First-principles data

When Pd₄Sn₄TiZr₃ [P4̄3m, #215] is calculated with r2SCANh (remark: doubtful: it includes the strain energy of another functional's geometry), the mixing energy relative to TiPdSn and ZrPdSn in the F4̄3m structure is 9.879 meV per atom.
When AlAsGaIn₃P₄ [Cm, #8] is calculated with r2SCAN, the harmonic average of the effective mass of holes over crystal directions is 0.223 mₑ and the mixing energy relative to Ga₄AlP₄As and In₄AlP₄As in the Cm structure is 9.977 meV per atom.
We ran RPBE on a neutral vacancy on the Ga sublattice (V_Ga) in a sheet of gallium telluride (cell size N_atoms = 36) (remark: doubtful) and found that its electron work function is 5.0 eV.
When a (110) film of CuGa₂ (about 10 Å thick, with cobalt in place of the outermost gallium) is calculated with PBEsol, the near-Fermi-level density of states (DOS, window half-width ≈ 0.2 eV) is 0.906 states/eV per atom, the degree of spin polarisation around E_F is -52.55 % and the maximum site-projected spin moment is 1.588 μB.
We ran PBEsol on a (100)-oriented rutile tin dioxide surface [P4₂/mnm, #136] (7.1 Å thick) and found that its surface energy per unit area is 1.3 J/m^2.
When Se₇TaTeV [P1, #1] is calculated with PBE, the formation energy from the elements is -0.4 eV per atom.
We ran r2SCAN on a neutral Na vacancy (site 1 of 2) in Na2Ti3Cl8 [R3m] (26-atom cell) and found that its maximum site-projected spin moment is 0.139 μB.
We ran optB88-vdW on a (010)-oriented D011 nickel trialuminide surface (3.7 Å thick) and found that its calculated VBM–CBM gap is 0.0 eV. Experiment gives bulk NiAl3 (Pnma) a band gap of 0 eV (metallic, no gap).
When SSb₂Te₂ [R3m, #160] is calculated with HSE06@PBE, the calculated largest energy gap near the Fermi level is 0.900 eV and the calculated gap between the highest occupied and lowest unoccupied levels is 0.900 eV.
We ran PBEsol on GeSn2N4 [Pm] and found that its mass per unit volume is 5.854 g/cm³, its mean distance to the closest neighbouring atom is 1.939 Å, its lattice parameter along the a axis is 8.456 Å, its b is 3.305 Å, its lattice parameter c is 8.483 Å and its conventional-cell β is 118.8 °.
We ran rev-vdW-DF2 on Bi on the Ge site (Bi_Ge) (site 2 of 4) in Ge₄Si [C2/m, #12] (1/24 substitution) (remark: doubtful) and found that its energy of substitution is 1.2 eV.
When a neutral Mo interstitial in WMo3S8 [Pmm2] (24-atom cell, from the pure elements) is calculated with PBE+D3(BJ), the defect formation enthalpy ΔH_f is 2.2 eV.
When a (100)-oriented CdHgS₂ surface [Pca2₁, #29] (10.8 Å thick) is calculated with r2SCAN, the IP is 6.0 eV.
When a (001)-oriented sodium chloride surface (14.0 Å thick) is calculated with r2SCAN, the mean distance to the closest neighbouring atom is 2.772 Å and the distance between the top and bottom atomic planes of the slab is 11.26 Å.
When a (001)-oriented FeSi-type ruthenium monosilicide surface [P2₁3, #198] (4.7 Å thick) is calculated with PET-OMat-S (machine-learned potential), the surface energy per unit area is 2.0 J/m^2.
We ran PBEsol on neutral F in an interstitial position (Fᵢ) in MgO₂Zn [P6̄m2, #187] (cell size N_atoms = 32) and found that its displacement d_max of the most displaced host atom is 0.154 Å.
We ran PBE on BiLi₂O₆Sb [Amm2, #38] and found that its calculated VBM–CBM gap is 0.6 eV.
We ran LDA on a (010)-oriented AlGa₃N₄ surface [Cm, #8] (4.7 Å thick) and found that its electron affinity is 4.3 eV.
We ran LDA on CoPt [R3̄m, #166] and found that its lattice parameter along the a axis is 2.649 Å, its lattice parameter c is 12.59 Å, its mass per unit volume is 16.54 g/cm³, its mean distance to the closest neighbouring atom is 2.597 Å and its minimum nearest-neighbour distance is 2.597 Å. In the lab, CoPt (phase not stated) shows a density of 15.7 g/cm³ (X-ray density).
When a (112̄0)-oriented lanthanum copper oxysulfide surface [P6̄m2, #187] (6.0 Å thick) is calculated with PET-MAD-S 1.6 (machine-learned potential), the surface energy per unit area is 0.5 J/m^2.
When the (100) surface of Sn2SeTe [C2/m] (7.1 Å film) is calculated with PBEsol, the surface energy per unit area is 0.4 J/m^2.
We ran PBE on Mn on the Ru site (Mn_Ru) in NiRuSi₄ [P4/mmm, #123] (1/4 substitution) and found that its energy of substitution is 0.6 eV.
We ran PBEsol on AlBN2 [Pmn21] and found that its average volume per atom is 8 Å³/atom.
We ran PBE on B82-AlZr₂ (remark: doubtful: it includes the strain energy of another functional's geometry) and found that its formation energy from the elements is -0.4 eV per atom.